Simulation summary

Formula; Symmetry; Case; Functional; Theoretical maximum gap around the Fermi energy [eV]; Theoretical highest occupied to lowest unoccupied eigenvalue gap [eV]
KAuH3; I4/mmm; -; GW (G₀W₀@r²SCAN); 1.857; 1.857
GaAlB2N4; P3m1; Ge_{Ga} (site 1 of 2), 12.5% Ge doping; HSE06 hybrid DFT; 2.853; 0.000
MgBi2O4; C2/m; S substituting for O (next to 1 Bi and 2 Mg), 1 in 16; HSE06 hybrid DFT; 2.868; 2.868
Y2C3N6; C2/m; -; GW (G₀W₀@r²SCAN); 3.991; 3.991